DFT results

compound  case  method  remark  result
gas-phase reaction WO2Cl → WOCl + O  -  RPBE//PBE0-D3(BJ)  not checked against measurements  heat of reaction, ΔH, at 298 K 696.9 kJ/mol
gas-phase reaction Pt(CH3)3Cp → Pt(CH3)2 + cyclo[CH(CH3)CHCHCHCH]  -  CCSD(T)//PBE0-D3(BJ)  not checked against measurements  heat of reaction, ΔH, at 298 K 145.3 kJ/mol
gas-phase reaction MoO2I → MoOI + O  -  ωB97M-V//PBE0-D3(BJ)  not checked against measurements  heat of reaction, ΔH, at 298 K 588.1 kJ/mol
gas-phase reaction Be(OMe)2 → BeH(OMe) + HCHO  -  r2SCAN-D4//PBE0-D3(BJ)  not checked against measurements  ΔrH(298 K) 225.8 kJ/mol
the gas-phase reaction Ta(NEt)(OiPr)3 → Ta(NEt)(OH)(OiPr)2 + propene  -  ωB97M(2)//PBE0-D3(BJ)  not checked against measurements  ΔrH(298 K) 77.5 kJ/mol
gas-phase protolysis MoCp(CO)2(NO) + HI → MoI(CO)2(NO) + CpH  -  ωB97M-V//ωB97X-D3(BJ)  this method missed its lab check on transition metals' reaction enthalpies  reaction enthalpy ΔH$_{r}$ (298 K) 99.4 kJ/mol; Gibbs free energy of reaction at 100 °C and 1 bar 86.0 kJ/mol; Gibbs free energy of reaction at 200 °C and 1 bar 82.5 kJ/mol; Gibbs free energy of reaction at 300 °C and 1 bar 79.2 kJ/mol; Gibbs free energy of reaction at 400 °C and 1 bar 76.0 kJ/mol
gas-phase reaction SiCl3CH3 → CH3 + SiCl3  -  CCSD(T)//PBE0-D3(BJ)  not checked against measurements  heat of reaction, ΔH, at 298 K 392.8 kJ/mol
the gas-phase reaction AlMe2(nBu) → AlHMe2 + C4H8  C4H8: 1-butene  ωB97M-V//PBE0-D3(BJ)  not checked against measurements  ΔrH(298 K) 118.5 kJ/mol; Δ$_{r}$G (298 K, 1 bar) 67 kJ/mol; Δ$_{r}$G (500 K, 1 bar) 31 kJ/mol; Δ$_{r}$G (700 K, 1 bar) -5 kJ/mol
gas-phase reaction Si(OCH3)3(CH2CH2CH3) + Si(O)(OSiH3)3 → Si(OCH3)3(CH2CHCH3) + Si(OH)(OSiH3)3  second reactant: a molecular model of a non-bridging oxygen, which is an Si-O radical; surface modeled: silica  r2SCAN-D4//ωB97X-D3(BJ)  not checked against measurements  reaction enthalpy ΔH$_{r}$ (298 K) -114.9 kJ/mol
gas-phase abstraction Ru(C2H5)Cp(CO)2 + CH3 → Ru(C2H4)Cp(CO)2 + CH4  -  ωB97M-V//ωB97X-D3(BJ)  this method missed its lab check on transition metals' reaction enthalpies  reaction enthalpy ΔH$_{r}$ (298 K) -55.9 kJ/mol; Gibbs free energy of reaction at 100 °C and 1 bar -57.2 kJ/mol; Gibbs free energy of reaction at 200 °C and 1 bar -57.5 kJ/mol; Gibbs free energy of reaction at 300 °C and 1 bar -57.8 kJ/mol; Gibbs free energy of reaction at 400 °C and 1 bar -58.0 kJ/mol
exchange reaction SiBr$_{4}$(g) + AlH$_{3}$(g) → SiHBr$_{3}$(g) + AlH$_{2}$Br(g)  -  r2SCAN-D4//ωB97X-D3(BJ)  not checked against measurements  reaction enthalpy ΔH$_{r}$ (298 K) -85.1 kJ/mol
gas-phase reaction ZnCl(NMe2) → ZnHCl + MeN=CH2  -  CCSD(T)//PBE0-D3(BJ)  not checked against measurements  ΔrH(298 K) 94.5 kJ/mol